First-principles data

compound & system & theory & remark & decimal logarithm of the permeability P (mol m⁻¹ s⁻¹ Pa⁻¹) of that simulation cell in the dilute-gas limit at 25 °C & decimal logarithm of the permeability P (mol m⁻¹ s⁻¹ Pa⁻¹) of that simulation cell in the dilute-gas limit at 200 °C & decimal logarithm of the permeability P (mol m⁻¹ s⁻¹ Pa⁻¹) of that simulation cell in the dilute-gas limit at 400 °C \\
\hline
As2Se3 in non-crystalline form & one NO molecule, in the limiting constriction of one cell, whose centre lies 1.89 Å from the nearest atom of the undistorted network, shortest contact 2.17 Å for N···As & transition-state theory on r2SCAN+rVV10 & not checked against measurements; a learned potential made the glass; the search can miss sites where the gas takes an electron or reacts; what the saddle joins is unconfirmed; the gas is partly an ion, which semilocal DFT favours; uncertain by an order of magnitude or more; a real film may be far more permeable & -24.7 & -21.3 & -19.5 \\